Computed values

compound  case  method  remark  monolayer thickness (top atom of the uncoated surface to top atom of the molecules, excluding H) [Å]
bare monoclinic ZrO2(-111)  ordered monolayer of the thiol C6H5F9S (R-SH → RS* + H*, R = 1H,1H,2H,2H-perfluorohexyl, H* on a surface anion), 2.25 molecules per nm², 1 per cell  rev-vdW-DF2  this kind of calculation missed its lab check  6.4
bare AlN(10-10)  ordered monolayer of the thiol C6H6S (R-SH → RS* + H*, R = phenyl, H* on a surface anion), 3.24 molecules per nm², 1 per cell  rev-vdW-DF2  this kind of calculation missed its lab check  4.8
bare tetragonal SrTiO3(001), TiO2-ended  ordered monolayer of the amine C4H11N (R-NH2 → RNH2*, R = butyl), molecules packed at 4.95 per nm², 3 to a cell  rev-vdW-DF2  this kind of calculation missed its lab check  6.7
clean RuAl(110)  ordered monolayer of the carboxylic acid C7H5F9O2 (R-COOH → RCOO* + ½ H2, R = 1H,1H,2H,2H-perfluorohexyl), molecules packed at 2.66 per nm², 1 to a cell  rev-vdW-DF2  this kind of calculation missed its lab check; r2SCAN+rVV10's magnetism here may be an artefact  8.1
clean Au(111) single-crystal surface  ordered monolayer of the alkyne C6H10 (R-C≡CH → RCC* + ½ H2, R = butyl), molecules packed at 5.49 per nm², 2 to a cell  rev-vdW-DF2  this kind of calculation missed its lab check; without the herringbone reconstruction  7.3
clean Ta-terminated θ-TaN(0001)  ordered monolayer of the phosphonic acid C8H19O3P (R-PO(OH)2 → RPO3H* + ½ H2, R = octyl), molecules packed at 3.84 per nm², 2 to a cell  rev-vdW-DF2  this kind of calculation missed its lab check; a head's P has sunk onto the metal, so it's no plain phosphonate; a packing that reacted further is lower, so the layer may not last; a proton has passed between the heads, so the equation gives their average form  9.9
clean NiAl(110)  ordered monolayer of the thiol C12H26S (R-SH → RS* + ½ H2, R = dodecyl), molecules packed at 4.33 per nm², 1 to a cell  rev-vdW-DF2  this kind of calculation missed its lab check  12.8
bare Ta(110)  ordered monolayer of the alcohol C8H18O (R-OH → RO* + ½ H2, R = octyl), 5.21 molecules per nm², 2 per cell  rev-vdW-DF2  this kind of calculation missed its lab check  10.7
clean Ni(111) single-crystal surface  ordered monolayer of the amine C10H6F17N (R-NH2 → RNH2*, R = 1H,1H,2H,2H-perfluorodecyl), molecules packed at 3.21 per nm², 1 to a cell  rev-vdW-DF2  this kind of calculation missed its lab check  12.2
bare anatase TiO2(101)  ordered monolayer of the phosphonic acid C7H9O3P (R-PO(OH)2 → RPO3H* + H*, R = benzyl, H* on a surface anion), 2.58 molecules per nm², 1 per cell  rev-vdW-DF2  this kind of calculation missed its lab check; protons moved, so the layer isn't quite the equation's product  5.4
clean Ru(0001) single-crystal surface  ordered monolayer of the carboxylic acid C7HF5O2 (R-COOH → RCOO* + ½ H2, R = pentafluorophenyl), molecules packed at 2.65 per nm², 1 to a cell  rev-vdW-DF2  this kind of calculation missed its lab check  8.4
clean Pt(111) single-crystal surface  ordered monolayer of the phosphonic acid C8H19O3P (R-PO(OH)2 → RPO3H* + ½ H2, R = octyl), molecules packed at 5 per nm², 1 to a cell  rev-vdW-DF2  this kind of calculation missed its lab check; includes a rearrangement of the surface  11.9